First-principles data

Calculations on a free-standing 0.6 nm diameter [010] nanowire of NiSi (space group Pnma) (8 atoms per repeat, as Ni4Si4) with r²SCAN yield an electronic density of states at the Fermi energy, N(EF) of 0.691 states/(eV atom).
With LDA on PBEsol geometries, we obtain for a-Co20Si80 (melt-quenched) (remark: not fully relaxed; a learned potential made the glass) a D(EF) of 0.34 states/(eV atom).
Calculations on germanium atoms randomly occupying silicon lattice sites in tungsten silicide (WSi2) (space group I4/mmm) (3.2 per 100 lattice sites, or 5% of the Si sites) with LDA on PBEsol geometries yield an electronic density of states at the Fermi energy, N(EF) of 0.096 states/(eV atom).
Calculations on aluminum atoms randomly occupying tantalum lattice sites in elemental tantalum (Ta) (space group Im-3m) (12.0 per 100 lattice sites) with GGA-PBEsol yield an electronic density of states at the Fermi energy, N(EF) of 1.0 states/(eV atom).
Calculations on a freestanding 1.58-nm-diameter nanowire oriented along the [100] direction of Pt-Al compound PtAl (space group P213) (66 atoms per repeat, as Al33Pt33) with PBEsol on rescaled r2SCAN geometries yield an electronic density of states at the Fermi energy, N(EF) of 0.286 states/(eV atom).
Calculations on an unsupported (0001) film with a thickness of 2.99 nm, made of elemental ruthenium (Ru) (space group P63/mmc) (14 atomic layers) with PBEsol on rescaled r2SCAN geometries yield an electronic density of states at the Fermi energy, N(EF) of 0.922 states/(eV atom).
Calculations on amorphous Ru30Al45O25 (melt-quenched) with LDA on PBEsol geometries (remark: its elements have begun to separate, so it may depend on the cell's size; a learned potential made the glass) yield a D(EF) of 0.43 states/(eV atom).
With r²SCAN, we obtain for an unsupported (0001) film with a thickness of 1.51 nm, made of osmium (Os) (space group P63/mmc) (7 atomic layers) an electronic density of states at the Fermi energy, N(EF) of 0.898 states/(eV atom).